Q: What does r2SCAN+rVV10 give for Sr2Au3Hg [Cm] (remark: 44% if the elements aren't told apart)?
A: The percentage of total facet area from the dominant form in the equilibrium morphology is 24 %.

Q: What does r2SCAN+rVV10 give for Zn2VN3 [Cmc2_1, #36]?
A: The net spin moment is 0.00 μB per atom.

Q: What does r2SCAN+U give for ZnMnGeO4 [Pnma]?
A: The formation energy is -1.90 eV per atom.

Task: estimate the r²SCAN result for Fe6Ga2B [Fm-3m].
Answer: atomic volume 11.8 A^3/atom

Q: What does r²SCAN give for the (021) surface of La2Ir3Ge5 [Ibam, #72]?
A: The E_surf is 1.28 J/m2.

Q: What does HSE06 give for cadmium metaarsenate [P-31m, #162]?
A: The computed smallest direct gap is 4.64 eV and the computed Eg^SOC is 4.20 eV.

Q: What does r²SCAN give for Li10Mg4O9 [P4_2/nmc, #137]?
A: The atomic volume is 9.5 A^3/atom.

Q: What does r²SCAN give for HfTi3N [Pmn2_1, #31]?
A: The net spin moment is 0.00 μB per atom.

In the lab, BaO (Fm-3m) shows a cohesive energy of 5.15 eV per atom (from formation heats). In the lab, BaO (cubic, Fm-3m) shows a density of 5.992 g/cm³ (single crystal, 298 K).
Q: What does r²SCAN give for NiAs-type BaO [P63/mmc]?
A: The crystallographic density Dx is 6.19 g cm⁻³, the formation energy with respect to competing phases is 15 meV atom⁻¹ and the cohesive energy is 5.17 eV per atom.

Task: estimate the the Wannier-Mott model (on r2SCAN's masses and permittivity) result for Ga2GeS [I-42d, #122].
Answer: exciton binding energy in the hydrogenic Wannier model 0.008 eV and effective Bohr radius of the Mott-Wannier exciton 80.6 Å

Q: What does r²SCAN give for Mn3Al9Ge [P63/mmc] (remark: the magnetic order is undecided)?
A: The largest atomic magnetic moment is 2.27 μB, the volume magnetization μ0M is 0.00 T, the absolute DOS spin polarization at EF is 0.00 % and the lowest energy among non-FM spin configurations, referenced to FM is -4 meV per magnetic atom.

Q: What does HSE06 give for vacancy-ordered double perovskite Tl2ZrCl6 [Fm-3m]?
A: The computed band-gap energy is 4.52 eV.

Task: estimate the r²SCAN result for the (015) surface of Nb3B4 [Immm, #71].
Answer: E_surf 2.93 J/m2

Q: What does the study of a defect (r2SCAN+rVV10, against HSE06's band edges) give for Cu replacing Mg in Mg5Te4Se [P3m1, #156]?
A: The formation energy of the defect with the Fermi level at mid-gap, under growth conditions that favour it is 0.39 eV.

Task: estimate the r2SCAN+rVV10 result for CuRhSnS4 [P4_122, #91].
Answer: shear modulus 48 GPa and E-modulus 124 GPa

Task: estimate the r2SCAN+U result for the neutral O vacancy in GdNi7O12 [Im-3, #204].
Answer: ΔM_tot per vacancy 2 μB

Task: estimate the r²SCAN result for MgGe4O9 [P321, #150].
Answer: net spin moment 0.00 μB per atom

Task: estimate the r2SCAN+rVV10 result for Rb3Se5 [P1, #1].
Answer: shear modulus 5 GPa and E-modulus 13 GPa

Q: What does the study of adsorption in HSE06+D4 (starting from r2SCAN's structures) give for the (001) surface of Zr5NiSb9 [P4/n, #85] (slab: large)?
A: The chlorine adsorption energy E_ads at the HSE06-D4 level is -0.86 eV.

Q: What does r²SCAN give for the (100) surface of TmP [Fm-3m]?
A: The electron work function is 4.16 eV.

Task: estimate the r²SCAN result for Ca2HfO4 [Pbca, #61].
Answer: shear modulus 68 GPa and E-modulus 175 GPa

Task: estimate the r²SCAN result for the (10-11) surface of LiLaSb [P6_3/mmc, #194].
Answer: r2SCAN energy change on adsorption of CH4 without dissociation -0.13 eV

Q: What does r2SCAN+rVV10 give for ScAl7N8 [Cm, #8]?
A: The net spin moment is 0.00 μB per atom.

Task: estimate the r2SCAN+rVV10 result for LiBiO2 [Ibam, #72].
Answer: formation energy -1.64 eV per atom